Calculated properties

[rev-vdW-DF2] reaction Pt(Cp)* → Pt(cyclo[CCHCHCHCH])* + H* on Si-terminated PtSi(011) (axes b < a < c) (remark: this method puts whole depositions too far uphill): reaction energy (each species adsorbed separately) = -0.23 eV
[rev-vdW-DF2//r2SCAN+rVV10] otherwise H-terminated Si(110), reaction Si2H5* → SiH* + SiH4(g) (elimination from an adsorbed fragment; the group's SiH3 leaves with one of its own H atoms) at two bonded surface atoms (Ge-Si2H5 and Ge-H), 1.25 nm² cell (remark: not checked against measurements): reaction energy (to the separated products) = 1.81 eV
[r2SCAN+rVV10//rev-vdW-DF2] the reaction CH2CHCHC* → CHCHCHC* + H* on Si-terminated ZrSi2(021) (axes c < a < b) (remark: not checked against measurements): reaction energy (each species adsorbed separately) = 0.00 eV
[rev-vdW-DF2//r2SCAN+rVV10] bare Ti(0001), etch step HCl(g) → Cl (on 3 Ti) + H (on 3 Ti) (HCl breaking its H-Cl bond), 1.19 nm² cell (remark: not checked against measurements; its electronic state is in doubt; r2SCAN+rVV10's magnetism here may be an artefact): reaction energy (from the separated reactants to the product) = -3.97 eV
[RPBE//rev-vdW-DF2] SiH2OH(a) → SiH2(a) + OH(a) on the (110) face of CsCl-prototype RuSi terminated by both Ru and Si (remark: not checked against measurements): reaction energy (each species adsorbed separately) = 0.89 eV
[optB88-vdW//rev-vdW-DF2] NH3* → NH2* + H* on Mo(110) precovered with 8.9 Cl/nm², 1.12 nm² cell (remark: not checked against measurements; the layer rearranges into a higher form than its reference, and a lower one may exist): reaction energy (each species adsorbed separately) = 0.12 eV
[RPBE//rev-vdW-DF2] cleavage of CHCCH* into CHC* and CH* on IrSi(011) terminated by Si (axis convention b < a < c) (remark: not checked against measurements): reaction energy (each species adsorbed separately) = 0.95 eV
[HSE06-D3(BJ)//r2SCAN+rVV10] amorphous HfO2 film surface with an areal OH density of 6.7/nm², reaction O-H* + HfCp(NMe2)3 → O-Hf(C5H5)(NMe2)2* + HNMe2 (HfCp(NMe2)3 = (cyclopentadienyl)tris(dimethylamido)hafnium) at a full inhibitor layer of aniline (bound by aniline + OH* → C6H6N* + H2O; 4.2 per nm²), 1.19 nm² cell (remark: not checked against measurements; a spectator ligand has slipped on or left its metal; a surface atom is drawn up, over an unknown barrier; one patch of a glass that a learned potential made): reaction energy (from the separated reactants to the adsorbed products) = 1.01 eV
[optB88-vdW//rev-vdW-DF2] reaction Cu(hfac)(vtms)* + H* → Cu(vtms)* + Hhfac* on Al-terminated θ-CuAl2(001), Hhfac: hexafluoroacetylacetone (enol), hfac: hexafluoroacetylacetonate, vtms: vinyltrimethylsilane, SiC5H12 (remark: this method puts whole depositions too far uphill): reaction energy (each species adsorbed separately) = -0.30 eV
[optB88-vdW//rev-vdW-DF2] WHF5* + H* → WF5* + H2* step on the (110) surface of W (remark: this method puts whole depositions too far uphill): reaction energy (each species adsorbed separately) = -0.20 eV
[RPBE//rev-vdW-DF2] reaction AlH2(acac)* → AlH(acac)* + H* on Al/Co-terminated CoAl(110), acac: acetylacetonate (remark: this method puts whole depositions too far uphill): reaction energy (each species adsorbed separately) = -0.11 eV
[r2SCAN+rVV10//rev-vdW-DF2] loss of one Br atom from adsorbed SiBr3Cl to the surface, forming SiBr2Cl* and Br*, on Si-terminated Mo3Si(110) (remark: not checked against measurements): reaction energy (each species adsorbed separately) = -1.43 eV